HSE predicts that a two-dimensional (2D) nanosheet of Mo$_2$WS$_6$ (+3.6% biaxial strain in its plane) has an electron affinity of 4.79 eV.